{"compound": "FeNi3Si2", "space_group": "P-3m1", "method": "r2SCAN meta-GGA", "mass per unit volume [g cm⁻³]": 7.35, "energy relative to competing phases [meV atom⁻¹]": 76, "crystal binding energy relative to isolated atoms [eV/atom]": 5.04, "DOS(E_F) [per eV per atom]": 0.40}
{"compound": "O6OsScSr2", "space_group": "P-1", "method": "r2SCAN meta-GGA", "mass per unit volume [g cm⁻³]": 6.59, "energy relative to competing phases [meV atom⁻¹]": -100, "crystal binding energy relative to isolated atoms [eV/atom]": 6.07}
{"compound": "KNp2O6", "space_group": "P4/mmm", "method": "r2SCAN meta-GGA", "mass per unit volume [g cm⁻³]": 6.86, "energy relative to competing phases [meV atom⁻¹]": 99, "crystal binding energy relative to isolated atoms [eV/atom]": 5.92, "DOS(E_F) [per eV per atom]": 0.35}
{"compound": "Eu2O2(SO4)", "space_group": "C2/c", "method": "GGA-PBE", "mass per unit volume [g cm⁻³]": 6.20, "energy relative to competing phases [meV atom⁻¹]": -40, "crystal binding energy relative to isolated atoms [eV/atom]": 5.18, "DOS(E_F) [per eV per atom]": 1.03}